formula & symmetry & case & method & result \\
\hline
ScRhIn$_5$ & P4/mmm & [100] axis strained uniaxially by -0.5% & PET-MAD-S 1.6 (machine-learned potential) & mean atomic volume 21.8 Å³ per atom \\
SnCd5SeTe5 & Pm & - & r2SCAN & calculated smallest direct gap 1.005 eV \\
Ir3AgCu2Al2 & Pmmm & - & AM05 & average DOS within approximately ±0.2 eV of the Fermi level 0.436 states/eV per atom \\
Ta$_2$MoSe$_2$Te$_4$ & P3m1 & - & rev-vdW-DF2 & ΔE$_f$ -0.36 eV atom⁻¹ \\
Sb$_2$PTe$_3$ & Cm & [001] axis strained uniaxially by -1% & r2SCAN+D3(BJ) & strain energy 0.374 meV atom⁻¹; σ$_{uniaxial}$ (tensile > 0) -0.368 GPa \\
C16H12N2O8PtS4 & P-1 & at 6 GPa & r2SCAN+D3(BJ) & average electron effective mass 1.03 mₑ \\
C$_7$H$_3$F$_2$N & P2$_1$/m & at p = 4 GPa & LDA & calculated smallest direct gap 2.956 eV \\
PtNi6Cu & P4/mmm & - & PBEsol & lowest q = 0 optical phonon frequency ν$_{opt}$ (minus sign if imaginary) 127.8 cm^-1 \\